First-principles data

When LaNi (space group Cmcm, no. 63) is calculated with r²SCAN, the width of hyperbolic range is 0.00 eV and the mean interband ε2 from 800 to 2500 nm is 30. We ran r²SCAN on YSc (space group Cm, no. 8) and found that its mean Bader basin volume (Y) is 29.2 Å³ and its mean Bader basin volume (Sc) is 25.7 Å³. We ran r²SCAN on Ce₄Fe₃B₆ (space group R3̄m, no. 166) and found that its states at the Fermi level is 0.64 per eV per atom. We ran r²SCAN on FePd₄CuGa₂ (space group P4/mmm, no. 123) and found that its electrons per atom (filled shells, Fe 3d) is 6.5, its band centre from the Fermi level (filled shells, Fe 3d) is -3.41 eV, its electrons per atom (filled shells, Pd 4d) is 9.3, its band centre from the Fermi level (filled shells, Pd 4d) is -3.59 eV, its electrons per atom (filled shells, Cu 3d) is 9.8 and its band centre from the Fermi level (filled shells, Cu 3d) is -2.53 eV. We ran r2SCAN+rVV10 on C18H10Br2N2O4 (space group P21/c) and found that its field gradient Vzz (N) is -8.24 ×10²¹ V/m², its field gradient's asymmetry (N) is 0.31, its quadrupole coupling size (N) is 4.07 MHz, its highest NQR line (N) is 3.37 MHz, its field gradient Vzz (Br) is 79.0 ×10²¹ V/m² and its field gradient's asymmetry (Br) is 0.13. We ran r2SCAN+U on Cs3Rb2PuO6 (space group C2/m) and found that its electrons per atom (filled shells, Pu 5f) is 4.7, its band centre from the valence band top (filled shells, Pu 5f) is -1.44 eV, its electrons per atom (filled shells, O 2p) is 4.8 and its band centre from the valence band top (filled shells, O 2p) is -1.38 eV. We ran r2SCAN+U on KMn(PO₄)₂ (space group P1̄, no. 2) and found that its net magnetic moment is 0.17 μB/atom. We ran r2SCAN+rVV10 on ZnNiMnTe₃ (space group P2₁/m, no. 11) and found that its plasma frequency is 2.09 eV, its rms Fermi velocity is 3.36 ×10⁵ m/s, its resistivity times mean free path is 40.5 ×10⁻¹⁶ Ω m², its lowest plasma frequency is 1.25 eV, its highest plasma frequency is 3.00 eV and its resistivity times mean free path along best axis is 20.9 ×10⁻¹⁶ Ω m². When TaRu3 (space group P-6m2) is calculated with r²SCAN, the colour CIELAB (L*) is 87, the colour CIELAB (a*) is -1, the colour CIELAB (b*) is -2 and the colour CIELAB (C*) is 2. When AgP₄N₇ (space group Pmn2₁, no. 31) is calculated with r²SCAN, the field gradient Vzz (Ag) is -3.31 ×10²¹ V/m² and the field gradient's asymmetry (Ag) is 0.52. We ran r2SCAN+rVV10 on Fr₂NaEuCl₆ (space group Fm3̄m, no. 225) and found that its net magnetic moment is 0.60 μB/atom. We ran HSE on AgSc₆S₄ (space group Cmcm, no. 63) and found that its calculated band gap is 0.00 eV.